crystal, system, method, remark, result
methyl-functionalized amorphous SiO2 (model of SiOCH) with 2.8 Si-CH3/nm² and 1.4 OH/nm², "reaction RuCpEt(CO)2 → Ru(C5H5)Et(CO)* + CO (RuCpEt(CO)2 = dicarbonyl(cyclopentadienyl)(ethyl)ruthenium) at a full inhibitor layer of bis(dimethylamino)dimethylsilane (bound by SiMe2(NMe2)2 + H* → SiC4H12N* + C2H7N; 0.7 per nm²), 1.45 nm² cell, gas at 10 Pa", transition-state theory on HSE06-D3(BJ)//r2SCAN+rVV10, "not checked against measurements; from a constrained structure, not a true saddle; one patch of a glass that a learned potential made; the slab may have a lower form; with estimated vibrations", "log10 of the net rate per site in s⁻¹, ignoring competing reactions (150 °C) -28.6; log10 of the net rate per site in s⁻¹, ignoring competing reactions (250 °C) -23.4; log10 of the net rate per site in s⁻¹, ignoring competing reactions (350 °C) -19.9"
amorphous Si3N4 with 4.3×10¹⁴ cm⁻² NH2 and 4.3×10¹⁴ cm⁻² NH, "reaction N-H* + HfCl4 → N-HfCl3* + HCl at a full inhibitor layer of 2,2,6,6-tetramethyl-3,5-heptanedione (enol) (bound by Hthd + NH2* → C11H19O2* + NH3; 1.7 per nm²), less one molecule per cell,, 1.16 nm² cell, gas at 10 Pa", transition-state theory on r2SCAN+rVV10, not checked against measurements; its edge-sharing tetrahedra may be unusually reactive; one patch of a glass that a learned potential made; the reference layer relaxed to a lower form; the slab has a lower form; with estimated vibrations, "log10 of the net rate per site in s⁻¹, ignoring competing reactions (150 °C) -1.7; log10 of the net rate per site in s⁻¹, ignoring competing reactions (250 °C) 1.1; log10 of the net rate per site in s⁻¹, ignoring competing reactions (350 °C) 3.0"
bare platinum(111), "reaction C5H14NSi* + H2O → SiMe3(NMe2) + OH* at a full inhibitor layer of (dimethylamino)trimethylsilane (bound by SiMe3(NMe2) → SiC5H14N* + ½ H2; 1.8 per nm²), 1.67 nm² cell, gas at 10 Pa", transition-state theory on optB88-vdW//r2SCAN+rVV10, r2SCAN+rVV10 missed its lab check on layers' densities and losses; the loss may only thin the layer, "log10 of the net rate per site in s⁻¹, ignoring competing reactions (150 °C) -12.4; log10 of the net rate per site in s⁻¹, ignoring competing reactions (250 °C) -9.9; log10 of the net rate per site in s⁻¹, ignoring competing reactions (350 °C) -8.2; log10 of the net rate per site in s⁻¹, ignoring competing reactions (450 °C) -6.9"
amorphous Al2O3 surface with an OH density of 7.2 nm⁻², "reaction Mo(cht)(CO)3 → Mo(cht)(CO)2* + CO (Mo(cht)(CO)3 = tricarbonyl(cycloheptatriene)molybdenum), 1.11 nm² cell, gas at 10 Pa", transition-state theory on HSE06-D3(BJ)//r2SCAN+rVV10, r2SCAN+rVV10 missed its lab check on sticking probabilities; one patch of a glass that a learned potential made; the slab has a lower form, "log10 of the net rate per site in s⁻¹, ignoring competing reactions (150 °C) -6.3; log10 of the net rate per site in s⁻¹, ignoring competing reactions (250 °C) -5.5; log10 of the net rate per site in s⁻¹, ignoring competing reactions (350 °C) -4.9; log10 of the net rate per site in s⁻¹, ignoring competing reactions (450 °C) -4.5"
amorphous HfO2 surface with an OH density of 6.7 nm⁻², "reaction O-H* + Hf(OtBu)4 → O-Hf(OtBu)3* + tBuOH (Hf(OtBu)4 = tetrakis(tert-butoxo)hafnium) at a full inhibitor layer of butylphosphonic acid (bound by BuPO3H2 + OH* → PC4H10O3* + H2O; 3.3 per nm²), less one molecule per cell,, 1.19 nm² cell, gas at 10 Pa", transition-state theory on optB88-vdW//r2SCAN+rVV10, "not checked against measurements; a surface atom is drawn up, over an unknown barrier; an unconfirmed saddle; crowded by its periodic images; one patch of a glass that a learned potential made; the separated products may be too high; with estimated vibrations", "log10 of the net rate per site in s⁻¹, ignoring competing reactions (150 °C) -2.1; log10 of the net rate per site in s⁻¹, ignoring competing reactions (250 °C) -0.2; log10 of the net rate per site in s⁻¹, ignoring competing reactions (350 °C) -0.4"
bare TiN(100), "reaction RuCp2 → C10H9Ru* + H* (by C-H scission, with the H going to the surface's N; RuCp2 = bis(cyclopentadienyl)ruthenium) at a full inhibitor layer of butanal (bound by butanal → C4H7O* + ½ H2; 5.6 per nm²), less one molecule per cell,, 1.78 nm² cell, gas at 10 Pa", transition-state theory on optB88-vdW//r2SCAN+rVV10, "not checked against measurements; a spectator ligand has slipped on or left its metal; an unconfirmed saddle; the product can fall back, so it assumes a further step that takes 1 s; with estimated vibrations", "log10 of the net rate per site in s⁻¹, ignoring competing reactions (150 °C) -42.5; log10 of the net rate per site in s⁻¹, ignoring competing reactions (250 °C) -36.7; log10 of the net rate per site in s⁻¹, ignoring competing reactions (350 °C) -32.8"
bare copper(111), "reaction Hf(OtBu)4 → C16H35HfO4* + H* (by C-H scission; Hf(OtBu)4 = tetrakis(tert-butoxo)hafnium) at a full inhibitor layer of butylphosphonic acid (bound by BuPO3H2 → PC4H10O3* + ½ H2; 5.4 per nm²), less one molecule per cell,, 1.48 nm² cell, gas at 10 Pa", transition-state theory on rev-vdW-DF2//r2SCAN+rVV10, "not checked against measurements; a surface atom is drawn up, over an unknown barrier; from a constrained structure, not a true saddle; the final products' energy is unknown; the inhibitors move aside, over an unknown barrier; the reference layer relaxed to a lower form; with estimated vibrations", "log10 of the net rate per site in s⁻¹, ignoring competing reactions (150 °C) -38.3; log10 of the net rate per site in s⁻¹, ignoring competing reactions (250 °C) -32.1; log10 of the net rate per site in s⁻¹, ignoring competing reactions (350 °C) -27.8"
bare ruthenium(0001), "reaction HfCp(NMe2)3 → C11H22HfN3* + H* (by C-H scission; HfCp(NMe2)3 = (cyclopentadienyl)tris(dimethylamido)hafnium) at a full inhibitor layer of pivalic acid (bound by tBuCOOH → C5H9O2* + ½ H2; 3.8 per nm²), 1.57 nm² cell, gas at 10 Pa", transition-state theory on optB88-vdW//r2SCAN+rVV10, "not checked against measurements; a product has no bond to the surface, and might desorb; assumes that the H is carried off; with estimated vibrations", "log10 of the net rate per site in s⁻¹, ignoring competing reactions (150 °C) -21.4; log10 of the net rate per site in s⁻¹, ignoring competing reactions (250 °C) -18.6; log10 of the net rate per site in s⁻¹, ignoring competing reactions (350 °C) -16.7"
bare tungsten(110), "reaction [C4H7O]* + Hf(NMe2)4 → NMe2* + [C4H7O]Hf(NMe2)3* (Hf(NMe2)4 = tetrakis(dimethylamido)hafnium) at a full inhibitor layer of butanal (bound by butanal → C4H7O* + ½ H2; 4.0 per nm²), 1.48 nm² cell, gas at 10 Pa", transition-state theory on optB88-vdW//r2SCAN+rVV10, "not checked against measurements; from a constrained structure, not a true saddle; the final products' energy is unknown; with estimated vibrations", "log10 of the net rate per site in s⁻¹, ignoring competing reactions (150 °C) -44.9; log10 of the net rate per site in s⁻¹, ignoring competing reactions (250 °C) -37.6; log10 of the net rate per site in s⁻¹, ignoring competing reactions (350 °C) -32.6"
bare molybdenum(110), "reaction HfCl4 → HfCl3* + Cl* at a full inhibitor layer of ethanol (bound by EtOH → C2H5O* + ½ H2; 5.9 per nm²), less one molecule per cell,, 1.54 nm² cell, gas at 10 Pa", transition-state theory on rev-vdW-DF2//r2SCAN+rVV10, "not checked against measurements; from a constrained structure, not a true saddle; its electronic state is in doubt; the inhibitors move aside, over an unknown barrier; the product can fall back, so it assumes a further step that takes 1 s; the reference layer relaxed to a lower form; the top may be a constrained point on the way into the layer; with estimated vibrations", "log10 of the net rate per site in s⁻¹, ignoring competing reactions (150 °C) -8.8; log10 of the net rate per site in s⁻¹, ignoring competing reactions (250 °C) -9.7; log10 of the net rate per site in s⁻¹, ignoring competing reactions (350 °C) -10.3"
hydroxylated m-ZrO2(-111) slab carrying 4.5 bridging OH per nm², "reaction O-H* + Ru(tmm)(CO)3 → O-Ru(CO)3(tmm·H)* (Ru(tmm)(CO)3 = tricarbonyl(trimethylenemethane)ruthenium) at a full inhibitor layer of acetylacetone (enol) (bound by Hacac + OH* → C5H7O2* + H2O; 3.0 per nm²), 1.33 nm² cell, gas at 10 Pa", transition-state theory on r2SCAN+rVV10, "not checked against measurements; from a constrained structure, not a true saddle; the final products' energy is unknown; with estimated vibrations", "log10 of the net rate per site in s⁻¹, ignoring competing reactions (150 °C) -36.0; log10 of the net rate per site in s⁻¹, ignoring competing reactions (250 °C) -29.2; log10 of the net rate per site in s⁻¹, ignoring competing reactions (350 °C) -24.6"
pristine C54-TiSi2(001), "reaction [CH3O]* + Hf(NMe2)4 → NMe2* + [CH3O]Hf(NMe2)3 (Hf(NMe2)4 = tetrakis(dimethylamido)hafnium) at a full inhibitor layer of trimethoxy(propyl)silane (bound by Si(nPr)(OMe)3 → SiC5H13O2* + CH3O*; 1.3 per nm²), 1.57 nm² cell, gas at 10 Pa", transition-state theory on rev-vdW-DF2//r2SCAN+rVV10, not checked against measurements; a higher saddle may lie on the way; an unconfirmed saddle; the separated products may be too high; the slab has a lower form; with estimated vibrations, "log10 of the net rate per site in s⁻¹, ignoring competing reactions (150 °C) -14.6; log10 of the net rate per site in s⁻¹, ignoring competing reactions (250 °C) -13.2; log10 of the net rate per site in s⁻¹, ignoring competing reactions (350 °C) -12.2"
amorphous WO3 with 4.1 OH per nm² (a model of tungsten's native oxide), "reaction C3H9Si* + H2 → C3H10Si + H* at a full inhibitor layer of (dimethylamino)trimethylsilane (bound by SiMe3(NMe2) + H* → SiC3H9* + C2H7N; 2.7 per nm²), 1.46 nm² cell, gas at 10 Pa", transition-state theory on r2SCAN+rVV10, this method missed its lab check on layers' densities and losses; a higher saddle may lie on the way; one patch of a glass that a learned potential made; the loss may only thin the layer, "log10 of the net rate per site in s⁻¹, ignoring competing reactions (150 °C) -24.4; log10 of the net rate per site in s⁻¹, ignoring competing reactions (250 °C) -19.2; log10 of the net rate per site in s⁻¹, ignoring competing reactions (350 °C) -15.6; log10 of the net rate per site in s⁻¹, ignoring competing reactions (450 °C) -13.0"
"Mo native oxide, modeled as a-MoO3 with 4.1 OH/nm²", "reaction O-H* + RuO4 → O-RuO3(OH)*, 1.46 nm² cell, gas at 10 Pa", transition-state theory on rev-vdW-DF2//r2SCAN+rVV10, "this method missed its lab check on sticking probabilities; an upper limit; from a constrained structure, not a true saddle; one patch of a glass that a learned potential made; the product can fall back, so it assumes a further step that takes 1 s; with estimated vibrations", "log10 of the net rate per site in s⁻¹, ignoring competing reactions (150 °C) -18.5; log10 of the net rate per site in s⁻¹, ignoring competing reactions (250 °C) -17.2; log10 of the net rate per site in s⁻¹, ignoring competing reactions (350 °C) -16.3; log10 of the net rate per site in s⁻¹, ignoring competing reactions (450 °C) -15.6"
Si(100)-(2×1):H with one H per dimer atom, "reaction Si-H* + Mo(MeCp)(CO)2(NO) → Si-Mo(CO)2(NO)* + MeCpH (Mo(MeCp)(CO)2(NO) = dicarbonyl(methylcyclopentadienyl)(nitrosyl)molybdenum), 1.18 nm² cell, gas at 10 Pa", transition-state theory on ωB97M-V//r2SCAN+rVV10, r2SCAN+rVV10 missed its lab check on sticking probabilities; with estimated vibrations, "log10 of the net rate per site in s⁻¹, ignoring competing reactions (150 °C) -23.2; log10 of the net rate per site in s⁻¹, ignoring competing reactions (250 °C) -19.0; log10 of the net rate per site in s⁻¹, ignoring competing reactions (350 °C) -16.1; log10 of the net rate per site in s⁻¹, ignoring competing reactions (450 °C) -14.0"